When Pd$_{8}$GaTe$_{2}$ (P-1) is calculated with PBEsol (remark: doubtful: it relaxed to a cell whose proportions differ from the given one's by over 8%), the bulk modulus is 158 GPa.
We ran r2SCAN on tellurium on the sulfur site in HgZnC$_{4}$N$_{4}$S$_{4}$ (P1) (1 in 8) (remark: doubtful) and found that its lattice constant a is 4.781 Å and its lattice constant c is 8.219 Å.
When MoCoGa (I4mm) is calculated with r2SCAN, the density of states within about 0.4 eV of the Fermi level is 0.580 states/eV per atom, the spin polarisation near the Fermi level is -3.76 % and the largest spin moment on one atom is 0.943 μB.
We ran HSE06 on a (10-10) film of La6GaSn2 (about 7 Å thick (on the ordered crystal's own axes), with Sc for the outermost La) and found that its work function is 3.2 eV.